Simulation summary

Compound & Space group & System & Functional & Remark & Result \\
\hline
gas-phase dissociative ionization e⁻ + InMe2(Me-amd) → InMe(Me-amd)⁺ + CH3 + 2 e⁻ & - & Me-amd: N,N'-dimethylacetamidinato & r2SCAN-D4//ωB97X-D3(BJ) & not checked against measurements & thermochemical threshold energy at 0 K 8.00 eV \\
amorphous oxide with a metal composition of In:Ga:Zn = 4:1:1 & - & O atom (bonded to 2 In and 2 Ga; 2.98 Å from the defect) at interstitial H (charge +1; as a hydroxyl; nearest metals In at 2.4 Å, In at 2.6 Å, In at 2.7 Å, Zn at 2.7 Å and In at 3.1 Å) & r2SCAN & not checked against measurements; a learned potential made the glass; without the cell's charged background, about 0.2 eV higher per unit of positive charge; with the core hole its sign may differ & initial-state O 1s binding-energy shift (relative to its element's mean in the defect-free film) 0.05 eV; initial-state O 1s binding-energy shift (relative to the same atom without the defect) 0.12 eV \\
InGaZnO$_4$ (amorphous, quench rate = 3 K/ps) & - & O atom (bonded to 2 In and 1 Zn; 2.64 Å from the defect) at interstitial H (charge +1; as a hydroxyl; nearest metals Ga at 2.5 Å, Zn at 2.7 Å, Zn at 2.7 Å, In at 2.8 Å and Zn at 2.8 Å) & r2SCAN & such values missed their lab check; a learned potential made the glass & quadrupole coupling C_Q of ¹⁷O 4.77 MHz; field-gradient asymmetry η 0.40 \\
gas-phase reaction In(SiH3)Cl2 → In(SiH3)Cl + Cl & - & - & a collision-limit estimate on r2SCAN-D4//PBE0-D3(BJ) & not checked against measurements & log10 of an upper bound on the high-pressure rate constant in s⁻¹ (200 °C) -24.0; log10 of an upper bound on the high-pressure rate constant in s⁻¹ (300 °C) -16.7; log10 of an upper bound on the high-pressure rate constant in s⁻¹ (400 °C) -11.6 \\
the gas-phase dissociative ionization e⁻ + SiH2Br → SiH2⁺ + Br + 2 e⁻ & - & - & ωB97M-V//ωB97X-D3(BJ) & not checked against measurements & thermochemical threshold energy at 0 K 11.89 eV \\
gas-phase reaction Pt(PF3)4 → Pt(PF3)3 + PF3 & - & - & ωB97M-V//PBE0-D3(BJ) & not checked against measurements & reaction enthalpy at 298 K 114.6 kJ/mol \\
the gas-phase dissociative electron attachment e⁻ + MnI2 → MnI + I⁻ & - & - & B2GP-PLYP-D3(BJ)//ωB97X-D3(BJ) & not checked against measurements & thermochemical threshold energy at 0 K 0.34 eV \\
acac adsorbed on Mo(110) & - & acac: acetylacetonate & rev-vdW-DF2 & - & shortest bond from adsorbate C to surface Mo 2.22 Å; shortest bond from adsorbate O to surface Mo 2.09 Å; longest C-C bond length within the adsorbate 1.51 Å; longest C-O bond length within the adsorbate 1.42 Å \\
gas-phase reaction Zr(NEt2)4 → Zr(NEt2)3 + NEt2 & - & - & a collision-limit estimate on PBE0-D3(BJ) & not checked against measurements & log10 of an upper bound on the high-pressure rate constant in s⁻¹ (200 °C) -18.2; log10 of an upper bound on the high-pressure rate constant in s⁻¹ (300 °C) -11.4; log10 of an upper bound on the high-pressure rate constant in s⁻¹ (400 °C) -6.7 \\
(101) face of alpha-cristobalite SiO$_2$ carrying 4.9 hydroxyls per square nanometre as single silanols & - & surface O atom (bonded to Si, and to Hf of the adsorbate; 0.3 Å below the adsorbate-free surface's top heavy atom) beside the adsorbed product of the step O-HfBr3* + H2S → O-HfBr2(SH)* + HBr (earlier: HfBr4 binds at O-H and loses Br as HBr), 0.61 nm⁻² coverage & r2SCAN+rVV10 & the product may have lower forms & bond length O-Si 1.62 Å; bond length O-Hf (to the adsorbate) 1.92 Å \\
the gas-phase reaction ZrF4(PMe3) → ZrF4 + PMe3 & - & - & a collision-limit estimate on ωB97M-V//PBE0-D3(BJ) & not checked against measurements & log10 of an upper bound on the high-pressure rate constant in s⁻¹ (200 °C) 8.8; log10 of an upper bound on the high-pressure rate constant in s⁻¹ (300 °C) 10.4; log10 of an upper bound on the high-pressure rate constant in s⁻¹ (400 °C) 11.5 \\
layered hexagonal (held flat) GaN with Dy on 16.7% of the cation sites & - & stress-free, one quasi-random Ga40Dy8N48 cell & LDA & not checked against measurements & lattice constant a 3.396 Å; lattice constant c 4.692 Å \\
CH$_3$CHNHCH$_3$ adsorbed on Ni-terminated δ-Ni$_2$Si(100) (axes b < a < c) & - & - & RPBE//rev-vdW-DF2 & the same calculation in rev-vdW-DF2 missed its lab check & formation energy (against CH4(g), NH3(g) and H2(g)) 3.10 eV \\
MoP & P-6m2, #187 & - & PBEsol on r2SCAN geometries & - & energy of formation -0.76 eV per atom \\
Ti(N(CH3)2) adsorbed on Al-terminated γ-TiAl(110) & - & - & optB88-vdW//rev-vdW-DF2 & the same calculation in rev-vdW-DF2 missed its lab check & formation energy (against Ti(s), CH4(g), NH3(g) and H2(g)) 0.82 eV \\
gaseous SiPh(OMe) & - & name: methoxo(phenyl)silicon & ωB97M-V without VV10//ωB97X-D3(BJ) & not checked against measurements & mean static electronic polarizability 18.1 Å³ \\